{"formula": "AuF3", "sg": "P6122, hexagonal", "case": "non-spin-polarized", "xc": "r²SCAN+rVV10", "density [g/cm^3]": 7.11, "energy of cohesion [eV atom⁻¹]": 2.77, "experiment": "AuF3 (hexagonal, P6122): density = 6.75 g/cm³ (298 K)"}
{"formula": "GeSe2S(001)", "sg": "P-1, triclinic", "xc": "r2SCAN meta-GGA", "ionisation energy [eV]": 5.91}
{"formula": "Ga2RuO6", "sg": "P321, trigonal", "xc": "r2SCAN meta-GGA", "magnetic moment [μB/atom]": 0.22}
{"formula": "Ba2MoN2", "sg": "R-3, rhombohedral", "xc": "r²SCAN+rVV10", "E_f [eV atom⁻¹]": -0.75}
{"formula": "LaMgGaTe4", "sg": "Ama2, orthorhombic", "xc": "r2SCAN meta-GGA", "ion-clamped dielectric constant (r²SCAN)": 8.67}
{"formula": "In4As2Se3", "sg": "Cc, monoclinic", "xc": "r²SCAN+rVV10", "atomic volume [A^3/atom]": 29.0}
{"formula": "AgGeAsO6", "sg": "P312", "xc": "r2SCAN meta-GGA", "atomic volume [A^3/atom]": 10.5}
{"formula": "LuMoO3", "sg": "P21/c, monoclinic", "xc": "r2SCAN meta-GGA", "atomic volume [A^3/atom]": 11.9}
{"formula": "layered LiVO2", "xc": "r²SCAN+U", "largest atom-resolved magnetic moment [μ_B]": 1.48, "magnetic polarization J [T]": 0.00, "lowest energy among non-FM spin configurations, referenced to FM [meV per magnetic atom]": -57}
{"formula": "La2WO5", "sg": "P4/nmm, tetragonal", "xc": "r2SCAN meta-GGA", "atomic volume [A^3/atom]": 14.8}
{"formula": "NiFe2Cl6", "sg": "P2/m, monoclinic", "xc": "r²SCAN+U+rVV10", "magnetic moment [μB/atom]": 0.00}
{"formula": "L10 NiPt(201)", "sg": "P4/mmm, tetragonal", "xc": "r2SCAN meta-GGA", "surface formation energy [J/m2]": 2.01}
{"formula": "ZrO2", "sg": "Pbcn, orthorhombic", "xc": "r²SCAN+U", "magnetic moment [μB/atom]": 0.00}
{"formula": "CaMgSi", "sg": "F-43m, cubic", "xc": "diffusion Monte Carlo on cohesion (with LDA's fixed nodes, against r²SCAN)", "ΔE_coh (DMC − DFT) [eV atom⁻¹]": -0.21}
{"formula": "Zr5P10O28F14(100)", "sg": "C2/m, monoclinic", "xc": "r²SCAN+rVV10", "surface formation energy [J/m2]": 0.09}
{"formula": "Co2Au2O5", "sg": "Cm, monoclinic", "xc": "r²SCAN+U", "largest atom-resolved magnetic moment [μ_B]": 0.35, "magnetic polarization J [T]": 0.00, "Fermi-level spin polarization magnitude [%]": 0.00, "lowest energy among non-FM spin configurations, referenced to FM [meV per magnetic atom]": -11}